Computed values

## reconstructed α-cristobalite SiO<sub>2</sub>(101) bearing NH<sub>2</sub>, after adsorption of 1.2 HF/nm², lateral cell area of 1.63 nm²
rev-vdW-DF2//r2SCAN+rVV10 results
remark: the surface is metastable, as it has a lower form
ΔV<sub>vac</sub> relative to the unmodified surface, referenced to the bulk-like potential in the slab interior: 0.32 eV

## HfO2 (Pca21), Lu on Hf's site, charge +1, spin 1, about C1 symmetry, nucleus: O with 3 Hf at 2.07 to 2.17 Å, 2.73 Å from the atom with the most spin
r2SCAN on HSE06 geometries results
remark: a lower, rearranged state exists; the electron may be partly the host's own; in a test radical the isotropic part was over 25% off the all-electron value
¹⁷O hyperfine coupling (A<sub>xx</sub> + A<sub>yy</sub> + A<sub>zz</sub>)/3: -5.04 MHz
axial component of the ¹⁷O hyperfine tensor, (A∥ − A<sub>iso</sub>)/2: -5.31 MHz